[rVV10] NiPS4 (space group C2/m, monoclinic), 2D sheet, 2-layer: DOS near E_F (about ±0.2 eV) = 0.387 states/eV per atom, largest local magnetic moment (spin contribution) = 0.608 μB
[r2SCAN+D3(BJ)] AlScInYO6 (space group R3, rhombohedral), Si dopant on an Al site (Si_Al), 1/4 substitution (remark: doubtful: it includes the strain energy of another functional's geometry): substitution energy = 2.90 eV
[GGA-PBE] nickel cadmium oxide Ni2CdO4 (space group I4_1/a, tetragonal), Al dopant on a Cd site (Al_Cd), 1/4 substitution: DOS near E_F (about ±0.4 eV) = 0.404 states/eV per atom, degree of spin polarisation around E_F = 82.57 %, net spin magnetization integrated over the cell = 9.006 μB, largest local magnetic moment (spin contribution) = 0.897 μB
[PBE+D3(BJ)] 3R-molybdenum disulphide, 2D sheet, 2-layer: cleavage energy = 0.55 J/m²
[PBE+D3(BJ)] MoWSSe3 (space group Cm, monoclinic), 2D sheet, 1L: orientationally averaged effective hole mass (harmonic average) = 0.551 m_e
[AM05] tantalum vanadium selenide TaVSe8 (space group P422, tetragonal): DOS near E_F (about ±0.4 eV) = 0.308 states/eV per atom
[r2SCAN+rVV10] Bi4SbAs3 (space group R3m, rhombohedral): DOS near E_F (about ±0.4 eV) = 0.111 states/eV per atom
[HSE] Sb4Se3TeS2 (space group Pm): calculated VBM–CBM gap = 0.39 eV